Computed values

1. Hg2NpO4 (P-1), at 300 K: r2SCAN+rVV10 force from third-order IFCs as % of that from second-order IFCs at classical thermal displacements 16, four-phonon percentage of the total scattering rate of heat-carrying phonons 20, wave-like tunneling share of κ$_{L}$ in percent 7
2. Nb$_{2}$PtS$_{4}$Se$_{2}$ (C2/m), T/K = 300: r2SCAN+rVV10 force from third-order IFCs as % of that from second-order IFCs at classical thermal displacements 15, four-phonon percentage of the total scattering rate of heat-carrying phonons 9, wave-like tunneling share of κ$_{L}$ in percent 1
3. BaPr$_{2}$S$_{5}$Zn (I4/mcm), T/K = 300: r2SCAN force from third-order IFCs as % of that from second-order IFCs at classical thermal displacements 18, four-phonon percentage of the total scattering rate of heat-carrying phonons 10, wave-like tunneling share of κ$_{L}$ in percent 19
4. Er3Cu3Sb4 (I-43d), at 300 K: r2SCAN force from third-order IFCs as % of that from second-order IFCs at classical thermal displacements 18, four-phonon percentage of the total scattering rate of heat-carrying phonons 5, wave-like tunneling share of κ$_{L}$ in percent 10
5. La$_{4}$O$_{4}$S$_{2}$Se (Amm2), T/K = 600: r2SCAN force from third-order IFCs as % of that from second-order IFCs at classical thermal displacements 23, four-phonon percentage of the total scattering rate of heat-carrying phonons 9, wave-like tunneling share of κ$_{L}$ in percent 9
6. Sr2CaMgSe4 (P2/m), at 600 K: r2SCAN+rVV10 force from third-order IFCs as % of that from second-order IFCs at classical thermal displacements 26, four-phonon percentage of the total scattering rate of heat-carrying phonons 22, wave-like tunneling share of κ$_{L}$ in percent 22
7. chalcopyrite GaInP$_{2}$, T/K = 300: r2SCAN force from third-order IFCs as % of that from second-order IFCs at classical thermal displacements 16, four-phonon percentage of the total scattering rate of heat-carrying phonons 17, wave-like tunneling share of κ$_{L}$ in percent 0.00
8. ErP$_{2}$Se$_{6}$Tl (P2$_{1}$), T/K = 600: r2SCAN+rVV10 force from third-order IFCs as % of that from second-order IFCs at classical thermal displacements 25, four-phonon percentage of the total scattering rate of heat-carrying phonons 16, wave-like tunneling share of κ$_{L}$ in percent 33
9. Ba$_{2}$InSe$_{5}$Y (Cmc2$_{1}$), T/K = 300: r2SCAN+rVV10 force from third-order IFCs as % of that from second-order IFCs at classical thermal displacements 21, four-phonon percentage of the total scattering rate of heat-carrying phonons 6, wave-like tunneling share of κ$_{L}$ in percent 8
10. GeO$_{5}$Sc$_{2}$ (C2/c), T/K = 300: r2SCAN force from third-order IFCs as % of that from second-order IFCs at classical thermal displacements 15, four-phonon percentage of the total scattering rate of heat-carrying phonons 3, wave-like tunneling share of κ$_{L}$ in percent 8
11. BCa$_{2}$ClN$_{2}$ (Pnma), T/K = 300: r2SCAN force from third-order IFCs as % of that from second-order IFCs at classical thermal displacements 16, four-phonon percentage of the total scattering rate of heat-carrying phonons 11, wave-like tunneling share of κ$_{L}$ in percent 7
12. SSb$_{3}$Zr$_{5}$ (P6$_{3}$/mcm), T/K = 600: r2SCAN force from third-order IFCs as % of that from second-order IFCs at classical thermal displacements 21, four-phonon percentage of the total scattering rate of heat-carrying phonons 17, wave-like tunneling share of κ$_{L}$ in percent 17